Calculated properties

Compound & Space group & Method & Result \\
\hline
Ni5Cu2Sb & I4/mmm, tetragonal & r2SCAN+rVV10 & net magnetization 0.00 μ_B/atom \\
Mg4TeSe3 & Pmn21 & HSE06 & calculated band gap 3.44 eV \\
HgZn2S3 & Cc, monoclinic & r²SCAN & rigidity modulus 27 GPa; modulus of elasticity 72 GPa \\
2H-YCuO2 & P63/mmc & r2SCANh & electronic part of the relative permittivity (ε_el) 4.31; lowest optical phonon frequency at Γ 39 1/cm; frequency of the highest optical mode at the Γ point (LO–TO splitting included) 741 1/cm \\